Calculated properties

HSE06 predicts that InCsBr3 in I4/m has a theoretical minimum vertical gap between the valence and conduction bands of 1.96 eV.
HSE06 gives Al2MgO4 in R3m a theoretical minimum vertical gap between the valence and conduction bands of 6.53 eV, a mass per unit volume of 3.61 g/cm3 and a signed distance to the hull of all other phases (positive above) of 53 meV/atom. Measurements on Al2MgO4 (spinel, Fd-3m) find a density of 3.58 g/cm³.
PBE0 gives Bi3Ba4F17 in R-3 a theoretical minimum vertical gap between the valence and conduction bands of 7.33 eV, a mass per unit volume of 6.56 g/cm3 and a signed distance to the hull of all other phases (positive above) of 7 meV/atom.
HSE06 predicts that PbCaSr in P4/nmm has a theoretical minimum vertical gap between the valence and conduction bands of 1.06 eV.
r2SCAN+rVV10 gives PtLaSb in F-43m a theoretical minimum vertical gap between the valence and conduction bands of 0.40 eV.
HSE06 gives CdHgAsI in P2/m a theoretical minimum vertical gap between the valence and conduction bands of 2.09 eV.
HSE06 predicts that SnLi2N2 in P-3m1 has a theoretical minimum vertical gap between the valence and conduction bands of 3.57 eV, a mass per unit volume of 5.41 g/cm3 and a signed distance to the hull of all other phases (positive above) of -9 meV/atom.
r²SCAN gives AgMn(SeO3)2 in P-1 a theoretical minimum vertical gap between the valence and conduction bands of 1.30 eV.